## Ti2VC3 in I4/mmm, N-on-C substitution (next to 5 Ti and 1 V), 6.67% N doping
BEEF-vdW results
near-Fermi-level density of states (DOS, window half-width ≈ 0.4 eV): 0.404 states/eV per atom

## Sc2MnRh3 in Cmmm, (100) surface, 4.4 Å film
r2SCAN+rVV10 results
net magnetic moment μ: 0.77 μB per atom

## Ga6P5As in P2, neutral Ga vacancy (next to 1 As and 3 P), pure-element reservoirs, 24-atom supercell
DFT (LDA) results
E_f: 3.92 eV

## BTeS in P-1
r2SCAN+D3(BJ) results
calculated electronic band gap: 0.67 eV